Computed values

compound & case & theory & remark & minimum segregation energy over all sites, relative to a substitutional site in bulk Al3Sc (negative if bound) [eV] \\
\hline
Ta replacing Sc at the Σ3 (112) symmetric tilt boundary about [1-10] in Cu3Au-type Al3Sc & Γ = 1/1.64 atoms/nm² & DFT (PBEsol) & not checked against measurements & -0.66 \\
Ru replacing Al at the coincidence heterointerface of Al3Sc(111) and the N-terminated (111) face of TiN & Γ = 1/0.87 atoms/nm², 1:4 interface supercell, twisted by 0°, TiN lattice strained -3.4% and -3.4% & DFT (PBEsol) & not checked against measurements; an idealized interface, with no sites tried inside the TiN & -0.12 \\